Calculated properties

compound & case & functional & remark & average transverse effective charge Z*$_T$ of Al [e] & average transverse effective charge Z*$_T$ of Hf [e] & average transverse effective charge Z*$_T$ of Zr [e] & average transverse effective charge Z*$_T$ of P [e] & average transverse effective charge Z*$_T$ of O [e] \\
\hline
tetragonal polymorph of Hf$_{0.5}$Zr$_{0.5}$O$_2$ (P42/nmc) with 3.12% of its cation sites taken by Al and 3.12% by P & fully relaxed, single Hf$_{15}$Zr$_{15}$AlPO$_{64}$ SQS & r²SCAN+rVV10 & the tetragonal cell is distorted, and is tetragonal only on average; the cell is held, and may deform if free & 3.30 & 5.27 & 5.36 & 4.17 & -2.61 \\